Simulation summary

According to r2SCAN+SOC, a substitutional S impurity at the P site (next to 3 Hf and 3 Zr) in HfZr₃Sb₂P₂ (#156) (1 of 8 replaced) (remark: doubtful: it includes the strain energy of another functional's geometry) has a substitution energy of -0.11 eV. At the r2SCAN+SOC level, a (100)-oriented surface of yttrium molybdenum nitride (YMoN₃) (#40) (11.2 Å slab) (remark: doubtful: it includes the strain energy of another functional's geometry) shows a surface energy of 1.36 J/m2. According to HISS, a slab cut parallel to the (110) plane of barium indium tantalum oxide (BaInTaO₅) (≈11-Å-thick layer with the outermost Ba substituted by Pb, indices in the ordered crystal's lattice basis) has a calculated smallest direct gap of 4.861 eV. At the r2SCAN level, Hg substituting for Al (site 2 of 3) in Ti2Cu3Al3 (Pmmm) (1 in 12) shows a density of states within about 0.4 eV of the Fermi level of 0.727 states/eV per atom. According to HSE06, a neutral Sb vacancy (site 2 of 3) in B6P2AsSb3 (P3m1) (48-atom cell, from the pure elements) (remark: doubtful: it includes the strain energy of another functional's geometry) has a formation energy of 4.77 eV. At the r2SCAN+D3(BJ)-ATM level, Y₄N₂STe₂ (#12) shows a calculated widest gap near the Fermi level of 1.170 eV and a calculated gap between filled and empty levels of 1.170 eV. According to r2SCAN+SOC, rubidium potassium cadmium arsenide (RbKCd₂As₂) (#164) (remark: doubtful: the gap is so narrow that the bands may be crossed or inverted) has a calculated band gap of 0.06 eV. At the HSE06 level, a (010)-oriented surface of cesium lead zinc sulfide (Cs₂PbZn₂S₄) (#12) (4.0 Å slab) shows a surface energy of 0.24 J/m2. According to PBEsol, a substitutional La impurity at the Y site in Y-Rh-In compound Y₂Rh₂In (#12) (1 of 12 replaced) (remark: doubtful: it relaxed to a cell whose proportions differ from the given one's by over 8%) has a substitution energy of 0.31 eV. According to WC, neutral interstitial Cd in AgCd₃PS₆ (#9) (44 atoms per supercell, pure elements as reference) (remark: doubtful: it includes the strain energy of another functional's geometry) has a formation energy of 0.64 eV. According to HSE06, a (100)-oriented surface of gadolinium platinum silicide (GdPt₂Si₂) (#129) (4.2 Å slab) has a density of states within about 0.2 eV of the Fermi level of 0.386 states/eV per atom, a spin polarisation near the Fermi level of -14.00 % and a largest spin moment on one atom of 7.094 μB. According to LDA, S substituting for N in CaLa2SnN (P2/m) (1 in 6) has a density of states within about 0.4 eV of the Fermi level of 0.582 states/eV per atom.